Simulation summary

At the DFT (PBEsol) level, nitrogen at an interstitial site paired with a titanium monovacancy in TiSi (No. 62) (remark: not checked against measurements) shows a formation energy relative to that of N's most stable site (extreme Ti-rich limit, where a native defect costs no energy) of 5.23 eV, a formation energy relative to that of N's most stable site (extreme Si-rich limit, where a native defect costs no energy) of 0.12 eV and a formation energy relative to that of N's most stable site (chemical potentials midway between their two extremes) of 1.89 eV.